Computed values

According to r²SCAN, Cu2InGaS4 (I-4) (+1.5% uniaxial strain along [110], other dimensions held) has a total energy per atom referenced to zero strain of 1.794 meV/atom and a uniaxial tensile stress (negative in compression) of 1.897 GPa.
At the MACE-MPA-0 (machine-learned potential) level, Pt₂P₃N (P2₁, No. 4) (ε = -4.5% along [010], all other strain components zero) shows a total energy per atom referenced to zero strain of 24.84 meV/atom and a uniaxial tensile stress (negative in compression) of -12.93 GPa.